Simulation summary

Mg2CdC3N6 (C2/m) by AM05 (remark: doubtful: it includes the strain energy of another functional's geometry) → energy of mixing from MgCN2 and CdCN2 in the R-3m structure 3.897 meV/atom